First-principles data

AgCr2O8Rb3 (space group No. 164) was studied in GGA-PBE (remark: doubtful), where its hole mass (harmonic mean over directions) equals 6.329 m_e.
Within DFT-LDA, a sheet of MoSeTe (space group Pmma) (2 layers) is found to have a hole mass (harmonic mean over directions) of 3.818 m_e.
Within GGA-PBEsol, BiLi2NbO6 (space group No. 148) is found to have a hole mass (harmonic mean over directions) of 2.133 m_e, a shear modulus (Hill average) of 76.86 GPa, a Young's modulus (Hill average) of 192.0 GPa, an elastic constant C11 of 227.7 GPa and an elastic constant C12 of 57.13 GPa.
Within PW91, GeSi4Sn (space group No. 44) is found to have a hole mass (harmonic mean over directions) of 0.145 m_e.
ordered Cs0.5Rb0.5MgBr1.5I1.5 (space group No. 187) was studied in GGA-PBEsol (remark: doubtful), where its hole mass (harmonic mean over directions) equals 0.677 m_e.
Within GGA-PBE, Hf2N8PbSi3 (space group No. 6) (remark: doubtful) is found to have a hole mass (harmonic mean over directions) of 1.295 m_e.
Bi3Br2O8SbY2 (space group No. 107) was studied in r²SCAN, where its hole mass (harmonic mean over directions) equals 1.149 m_e and its energy of mixing from YBi2O4Br and YSb2O4Br in the P4/mmm structure equals -9.392 meV/atom.
ordered Mg0.25Zn0.75SiO3 (space group No. 5) was studied in GGA-PBE (remark: doubtful), where its hole mass (harmonic mean over directions) equals 2.975 m_e.
ordered Mg0.4Zn0.6O (space group No. 8) was studied in GGA-PBEsol (remark: doubtful), where its hole mass (harmonic mean over directions) equals 0.718 m_e.
Within PBEsol+D3, SSeSn (space group No. 12) (remark: doubtful) is found to have a hole mass (harmonic mean over directions) of 1.034 m_e.
Mg2SnGeO4 (space group Pm) was studied in GGA-PBE, where its hole mass (harmonic mean over directions) equals 1.153 m_e and its highest zone-centre vibration of the computed cell equals 603.5 cm⁻¹.
Within PBE+D3(BJ), BiNaSSe (space group No. 160) (remark: doubtful) is found to have a hole mass (harmonic mean over directions) of 0.774 m_e.